Simulation summary

Task: estimate the DFT (r2SCAN) result for Heusler PbPd2Sc.
Answer: net magnetization 0.00 μB/atom

Task: estimate the DFT (r2SCAN) result for titanium diantimonide in I4/mcm.
Answer: net magnetization 0.00 μB/atom

Q: What does DFT (r2SCAN) give for BeV3N4 in P63mc (remark: the magnetic order is undecided)?
A: The net magnetization is 0.13 μB/atom.

Task: estimate the r2SCAN+U+rVV10 result for MoV2O7 in P2_1 (remark: the magnetic order is undecided).
Answer: net magnetization 0.10 μB/atom

Task: estimate the r2SCAN+U result for CuIn2O4 in Imma.
Answer: net magnetization 0.00 μB/atom

Q: What does DFT (r2SCAN) give for silver antimony disulfide in P4_122?
A: The net magnetization is 0.00 μB/atom.

Q: What does hybrid DFT (HSE06) give for MoScO3 in P-1?
A: The net magnetization is 0.00 μB/atom.

Q: What does r2SCAN+rVV10 give for Cu2PF in P6/mmm?
A: The net magnetization is 0.00 μB/atom.